DFT results

monoclinic Mo2 N6 Ti1 Zr3(110) slab [C2/m], thickness t = 8.9 Å
functional: r²SCAN
nearest-neighbor distance averaged over all atoms: 2.070 Å
distance between the top and bottom atomic planes of the slab: 8.345 Å
minimum atomic pair distance r_min: 1.938 Å

α-RuP4 [P21/c], (010) surface, 7.0 Å film
functional: HSE06
nearest-neighbor distance averaged over all atoms: 2.235 Å
distance between the top and bottom atomic planes of the slab: 6.558 Å
minimum atomic pair distance r_min: 2.191 Å